{"formula": "molybdenite (MoS2)", "sg": "P6_3/mmc", "case": "Cr(i) defect", "xc": "HSE06 hybrid DFT", "remark": "further charges may be stable", "zero-phonon line for electron capture in charge state +2 [eV]": 1.04, "Franck–Condon shift for electron capture at charge +2 [eV]": 0.07, "emission maximum assuming radiative electron capture by a center of charge +2 [eV]": 0.97, "spectral width of the emission at room temperature (e⁻ capture, initial q = +2) [eV]": 0.14}